Calculated properties

KSn2Cl5 (I4/mcm), (101) surface, ending in half a plane of Cl over Cl and Sn, from the bulk band edges by r²SCAN+rVV10 → electron affinity 3.39 eV
Ge(Se1−xSx)2 (x = 0.375) (I-42d, no. 122), disordered solid solution by r²SCAN+rVV10 → mean nearest neighbour distances (Ge–Se) 2.36 Å, mean nearest neighbour distances (Ge–S) 2.24 Å